Simulation summary

Q: What does DFT-PBEsol give for the band of the O-H stretch of OH bonded to Hf (the highest in wavenumber of 3 such; one mode per cell) at the reacting site before the step Hf-O-H* + HfCl4 → Hf-O-HfCl3* + HCl (earlier: HfCl4 binds at O-H and loses Cl as HCl, then H2O replaces the grafted group's Cl with OH, releasing HCl (three times)) on α-cristobalite SiO2(101) with 4.9 single silanols per nm² (1.6 nm² cell) (remark: such values missed their lab check in r2SCAN+rVV10)?
A: The ν̃_harm is 3828 cm-1.

Task: estimate the r2SCAN+rVV10 result for a gain peak (mostly the umbrella of CH3 bonded to Si) in the infrared difference spectrum (after less before, reacting groups only, field normal to the surface, 20 cm-1 line width) of the step Si-H* + SiMe3Cl → Si-SiMe3* + HCl on H-terminated Si(100)-(2×1) (one H per dimer atom) (1.2 nm² cell) (remark: the product may have lower forms).
Answer: ν̃_harm 1258 cm-1